r2SCAN+SOC gives a neutral Al vacancy (next to 8 Al, 2 Cu and 2 Ti) in TiAgCuAl9 [P4mm] (24-atom cell, from the pure elements) an energy of formation of 1.28 eV. hybrid DFT (HSE06) predicts that a neutral native Cs interstitial in Cs2SrPb2Se4 [No. 12] (27-site supercell, all Δμ = 0 relative to the elemental phases) (remark: doubtful: it includes the strain energy of another functional's geometry) has an energy of formation of 0.79 eV. DFT (r2SCAN) predicts that a neutral Sr vacancy defect in SrScCuTe3 [No. 11] (24-site supercell, all Δμ = 0 relative to the elemental phases) has an energy of formation of 4.41 eV. SevenNet-l3i5+D3(BJ) (machine-learned potential) gives a neutral O vacancy (site 8 of 9) in La2Y3LuO9 [P3m1] (45-atom cell, from the pure elements) an energy of formation of 6.97 eV. DFT-PBEsol gives a neutral Ta vacancy defect in MgTaIr2 [No. 123] (32-site supercell, all Δμ = 0 relative to the elemental phases) an energy of formation of 2.43 eV. DFT-PBEsol predicts that a neutral Se vacancy defect in VNi3Se4 [No. 215] (32-site supercell, all Δμ = 0 relative to the elemental phases) has an energy of formation of 3.10 eV. SOGGA gives a neutral Sr-on-Mg antisite defect in SrMg2Rh2 [No. 127] (30-site supercell, all Δμ = 0 relative to the elemental phases) (remark: doubtful: it includes the strain energy of another functional's geometry) an energy of formation of 1.07 eV. vdW-DF-cx gives a neutral Ge interstitial in Ge2STe [R3m] (28-atom cell, from the pure elements) (remark: doubtful: it includes the strain energy of another functional's geometry) an energy of formation of 2.37 eV. DFT (r2SCAN) gives a neutral In vacancy (site 1 of 2) in Ag15In4Bi [P4/mmm] (40-atom cell, from the pure elements) (remark: doubtful) an energy of formation of 0.83 eV. DFT (r2SCAN) gives a neutral Cu-on-Pt antisite in Pt2NiCu5 [Pmmm] (32-atom cell, from the pure elements) an energy of formation of 0.52 eV. hybrid DFT (HSE06) gives a neutral As vacancy defect in Zr4Sb2AsP [No. 164] (32-site supercell, all Δμ = 0 relative to the elemental phases) (remark: doubtful: it includes the strain energy of another functional's geometry) an energy of formation of 4.72 eV. MACE-MPA-0 (machine-learned potential) gives neutral H in an interstitial position in Pd5CuAl6 [No. 10] (24-site supercell, all Δμ = 0 relative to the elemental phases) an energy of formation of 0.82 eV.